DFT results

According to DFT (r2SCAN), the Si (111)–LaPt5 interface has an interface energy of -1.20 J/m².
At the r2SCAN+rVV10 with HSE06 band edges level, the trigonal PtSe2 (0001)/monoclinic Y2SiO5 (20-1) contact (remark: this method failed a lab check: a barrier's change between two metals on one substrate) shows an electron barrier of 4.08 eV and a hole barrier of 2.48 eV.
According to r2SCAN+rVV10, P-4m2 AlInAs2(001) [zincblende (100)] on I-42d ZnSnAs2(100), fit 3 has a shortest distance across of 2.42 Å.
According to DFT (r2SCAN), crystalline W3AlN4 on top of a-ZrO2 (remark: a learned potential made the glass; this method failed its lab check) has an effective work function of 4.309 eV.
At the r2SCAN with HSE06's opening level, the amorphous SiO2/largely crystalline HfO2 stack with an Ce–Sr oxide layer, 75% Ce and 25% Sr (remark: a learned potential made the glass) shows a calculated slab gap of 2.720 eV.
At the r2SCAN+rVV10 with HSE06 band edges level, the TiSi2 (021) [Cmcm]/cubic La2Hf2O7 (110) contact (remark: this method failed a lab check: a barrier's change between two metals on one substrate) shows an electron barrier of 1.94 eV and a hole barrier of 3.96 eV.
According to r2SCAN+rVV10, the β-NaFeO2-type LiGaO2 (010)/Os (0001) interface has a spacing of 2.09 Å.
At the DFT (r2SCAN) level, the AlGaN2 (10-10)–Sc3CoC4 interface shows an interface energy of 1.45 J/m².
At the r2SCAN+rVV10 level, tetragonal Ca2ZnN2 (001) with an orthorhombic Rb2Se3 (010) overlayer shows a work of separation of 0.46 J/m², a shortest distance across of 2.98 Å and an interface dipole of 0.27 eV.
According to r2SCAN+rVV10 with HSE06 band edges, the orthorhombic IrSi (011)/rhombohedral InSe (0001) contact (remark: this method failed a lab check: a barrier's change between two metals on one substrate) has an electron barrier of -0.20 eV and a hole barrier of 1.32 eV.
At the r2SCAN+rVV10 level, cubic CdTe (110) with a tetragonal CdSiAs2 (110) overlayer shows a work of separation of 0.46 J/m², a shortest distance across of 2.57 Å and an interface dipole of 0.09 eV.
At the DFT (r2SCAN) level, V3Ge on InAs(001) shows an interface energy of 0.99 J/m².